A neutral vacancy on the Br sublattice in Zn₂PBr (space group P4̄m2, No. 115) (supercell of 32 atoms) was studied in HSE06, where its calculated largest energy gap near the Fermi level equals 1.280 eV, its calculated E_gap (HOMO-LUMO) equals 0.143 eV, its total spin moment m_s of the cell equals 1 μB and its maximum spin magnetic moment on a single atom equals 0.026 μB.
Within HSE06, a neutral Zn-on-Mg antisite defect (4-fold site) in Mg₃ZnSn₂O₈ (space group Imm2, No. 44) (supercell of 28 atoms) is found to have a calculated largest energy gap near the Fermi level of 4.103 eV and a calculated E_gap (HOMO-LUMO) of 4.103 eV.
Al substituting for Ge (next to 2 S and 4 Se) in a sheet of Sn2Ge2S3Se5 (1 in 4) was studied in HSE06, where its calculated largest energy gap near the Fermi level equals 1.083 eV and its calculated E_gap (HOMO-LUMO) equals 0.000 eV.
LaScGe2O7 (space group C2) was studied in r2SCAN, where its calculated largest energy gap near the Fermi level equals 4.658 eV and its calculated E_gap (HOMO-LUMO) equals 4.658 eV.
Within HSE12s, an Ag atom occupying a Sr lattice site (next to 1 Br, 2 Cl and 3 P) in Sr₄P₂ClBr (space group P2/m, No. 10) (1 in every 16 substituted) is found to have a calculated largest energy gap near the Fermi level of 1.669 eV, a calculated E_gap (HOMO-LUMO) of 0.000 eV, a total spin moment m_s of the cell of 1 μB and a maximum spin magnetic moment on a single atom of 0.196 μB.
MgCd₆ZnS₈ (space group P4̄2m, No. 111) was studied in WC, where its calculated largest energy gap near the Fermi level equals 1.253 eV and its calculated E_gap (HOMO-LUMO) equals 1.253 eV.
A Cd atom occupying a Ga lattice site (next to 1 Ga and 3 S) in InGa₃Se₃S (space group R3m, No. 160) (1 in every 12 substituted) was studied in HSE06+D3(BJ), where its calculated largest energy gap near the Fermi level equals 1.263 eV and its calculated E_gap (HOMO-LUMO) equals 0.000 eV.
Within HSE06, S substituting for O in CaCu3Sn4O12 (space group Im-3) (1 in 24) is found to have a calculated largest energy gap near the Fermi level of 2.489 eV, a calculated E_gap (HOMO-LUMO) of 2.489 eV, a total spin moment m_s of the cell of 6 μB and a maximum spin magnetic moment on a single atom of 0.760 μB.
A neutral Si-on-Ge antisite defect (site 8 of 8) in Ge₂Si (space group Pmm2, No. 25) (supercell of 48 atoms) was studied in HSE06, where its calculated largest energy gap near the Fermi level equals 0.876 eV and its calculated E_gap (HOMO-LUMO) equals 0.876 eV.
Within r2SCAN+rVV10, Ge substituting for N in CdCN2 (space group R-3m) (6.25% Ge) is found to have a calculated largest energy gap near the Fermi level of 1.065 eV and a calculated E_gap (HOMO-LUMO) of 0.000 eV.
N substituting for O in K2LaO6I (space group Fm-3m) (4.17% N) was studied in r2SCAN0 (remark: doubtful: the cells may be in different spin or electronic states, so their differences needn't come from the stated change), where its calculated largest energy gap near the Fermi level equals 3.624 eV and its calculated E_gap (HOMO-LUMO) equals 3.624 eV.
A neutral Ga-on-Sc antisite defect (site 2 of 2) in Sc₃Ga₃Al₂N₈ (space group P4̄, No. 81) (supercell of 32 atoms) was studied in vdW-DF, where its calculated largest energy gap near the Fermi level equals 3.096 eV and its calculated E_gap (HOMO-LUMO) equals 3.096 eV.
A neutral vacancy on the As sublattice (3-fold site) in Ba₂MgAl₂As₄ (space group C2/m, No. 12) (supercell of 36 atoms) was studied in HSE06, where its calculated largest energy gap near the Fermi level equals 0.584 eV and its calculated E_gap (HOMO-LUMO) equals 0.000 eV.
Within HSE06+D3(BJ), an In atom occupying a Si lattice site in SiS₂ (space group P2₁/c, No. 14) (with 6.25% indium) is found to have a calculated largest energy gap near the Fermi level of 3.133 eV, a calculated E_gap (HOMO-LUMO) of 0.648 eV, a total spin moment m_s of the cell of 1 μB and a maximum spin magnetic moment on a single atom of 0.470 μB.
Within SCAN, a neutral vacancy on the O sublattice in RaPdO₂ (space group Cmcm, No. 63) (supercell of 32 atoms) is found to have a calculated largest energy gap near the Fermi level of 0.393 eV and a calculated E_gap (HOMO-LUMO) of 0.376 eV.
Within optB86b-vdW, CsNaPb₂Br₆ (space group R3, No. 146) is found to have a calculated largest energy gap near the Fermi level of 2.509 eV and a calculated E_gap (HOMO-LUMO) of 2.509 eV.